First-principles data

At the HISS level, a complex of an interstitial H atom and antisite Si on the C sublattice (H_i–Si_C) in 4H-CSi (C_h site, net magnetic moment 1 μB at q = 0 and 0 μB at q = -1, not the lowest-energy form but a metastable one at q = -1) (remark: one charge is never the lowest (negative U); such values missed their lab check) shows an emission width at 0 K (electron capture at charge 0) of 0.52 eV and an emission width at 0 K (hole capture at charge -1) of 0.53 eV.
According to DFT (r2SCAN), Se replacing O (SeO) in monoclinic O2Zr in P21/c (O site in a shell of 3 Zr, mean radius 2.09 Å, charge states +1 and 0 with net moments of 1 μB and 0 μB respectively) (remark: it has rearranged away from the named sites; one charge is never the lowest (negative U); such values missed their lab check) has an emission width at 0 K (electron capture at charge +1) of 0.52 eV.
According to hybrid DFT (HSE06), Mo on Al's site in wurtzite AlN in P63mc (net spin 1 μB at charge +2 and 2 μB at charge +1) (remark: such values missed their lab check) has an emission width at 0 K (electron capture at charge +2) of 0.57 eV and an emission width at 0 K (hole capture at charge +1) of 0.55 eV.
At the HISS level, N on O's site next to interstitial H in InGaZnO4 in P2/m (with its cations ordered, on the O site with 2 Ga + 2 Zn neighbours at a mean 2.03 Å, net spin 1 μB at charge +3 and 0 μB at charge +2, in a metastable form at charge +2) (remark: one charge is never the lowest (negative U); the pair isn't bound at some charges; such values missed their lab check) shows an emission width at 0 K (electron capture at charge +3) of 0.53 eV.
According to HISS, Sb replacing Si (SbSi) in sinoite (N2OSi2) (total magnetic moment 1 μB for q = -2 and 0 μB for q = -3, metastable configuration at q = -2) (remark: one charge is never the lowest (negative U); the same atoms are lower as another defect; such values missed their lab check) has an emission width at 0 K (hole capture at charge -3) of 0.57 eV.
At the HISS level, Cu replacing Zn (CuZn) in SeZn (total spin moment of 1 μB in the 0 charge state and 0 μB in the -1 charge state) (remark: such values missed their lab check) shows an emission width at 0 K (electron capture at charge 0) of 0.16 eV and an emission width at 0 K (hole capture at charge -1) of 0.15 eV.
At the HISS level, Tc on Si's site in beta-Si3N4 in P63/m (net spin 2 μB at charge -5 and 1 μB at charge -6) (remark: an unsure charge correction; such values missed their lab check) shows an emission width at 0 K (hole capture at charge -6) of 0.55 eV.
According to HISS, a complex of a missing O atom and Ti replacing Ga (VO–TiGa) in beta-Ga2O3 in C2/m (6 O around the Ga site (mean 2.00 Å) and 3 Ga around the O site (mean 1.87 Å), M = 1 μ_B for charge +2, 0 μ_B for charge +1, charge +2 in its metastable form) (remark: one charge is never the lowest (negative U); the pair isn't bound at some charges; such values missed their lab check) has an emission width at 0 K (electron capture at charge +2) of 0.55 eV.
At the DD-r2SCAN level, a substitutional Tc atom (TcC) in C in Fd-3m (total spin moment of 1 μB in the 0 charge state and 0 μB in the -1 charge state) (remark: such values missed their lab check) shows an emission width at 0 K (electron capture at charge 0) of 0.13 eV and an emission width at 0 K (hole capture at charge -1) of 0.13 eV.
According to HISS, a complex of an interstitial O atom and a vacancy (O_i–v_Ge) in Ge (total spin moment of 1 μB in the -1 charge state and 0 μB in the -2 charge state) (remark: such values missed their lab check) has an emission width at 0 K (electron capture at charge -1) of 0.10 eV and an emission width at 0 K (hole capture at charge -2) of 0.11 eV.
According to HISS, a complex of Ge replacing Si and B replacing Si (GeSi–BSi) in alpha-quartz O2Si (total spin moment of 1 μB in the 0 charge state and 0 μB in the -1 charge state) (remark: such values missed their lab check) has an emission width at 0 K (electron capture at charge 0) of 0.60 eV.
According to DFT (r2SCAN), a complex of a substitutional Zn atom and a substitutional Ge atom (ZnSi–GeSi) in Si (total spin moment of 1 μB in the -1 charge state and 0 μB in the -2 charge state) (remark: such values missed their lab check) has an emission width at 0 K (electron capture at charge -1) of 0.11 eV and an emission width at 0 K (hole capture at charge -2) of 0.05 eV.
According to DD-r2SCAN, Co replacing Ti (CoTi) in anatase (O2Ti) (total magnetic moment 3 μB for q = +2 and 2 μB for q = +1, metastable configuration at q = +1) (remark: the same atoms are lower as another defect; the spin is unsure; such values missed their lab check) has an emission width at 0 K (electron capture at charge +2) of 0.53 eV.
According to hybrid DFT (HSE06), a vacancy of Si in ZrSiO4 in I41/amd (net spin 0 μB at charge -2 and 1 μB at charge -3, in a metastable form at charge -3) (remark: one charge is never the lowest (negative U); such values missed their lab check) has an emission width at 0 K (hole capture at charge -3) of 0.54 eV.
According to DFT (r2SCAN), a complex of N replacing O and N replacing O (NO–NO) in baddeleyite-type HfO2 (at O sites with 3 Hf neighbors (average 2.08 Å) and 3 Hf neighbors (average 2.08 Å), spin moment 1 μB in the +3 charge state and 2 μB in the +2 charge state, with the +3 charge state in a metastable structure) (remark: it has rearranged away from the named sites; the spin is unsure; such values missed their lab check) has an emission width at 0 K (electron capture at charge +3) of 0.56 eV.
According to HISS, F on N's site next to Ge on Ga's site in wurtzite GaN in P63mc (net spin 1 μB at charge +2 and 0 μB at charge +1) (remark: one charge is never the lowest (negative U); the pair isn't bound at some charges; such values missed their lab check) has an emission width at 0 K (electron capture at charge +2) of 0.49 eV and an emission width at 0 K (hole capture at charge +1) of 0.48 eV.